Calculated properties

Crystal; Space group; Theory; Bulk elastic modulus [GPa]
YPdSn; F-43m; DFT-PBEsol; 93
YPbPS; P4/mmm; vdW-DF-cx; 76
PbSnS2; R-3m; DFT-PBEsol; 60
LaYP2; P4/mmm; DFT (LDA); 88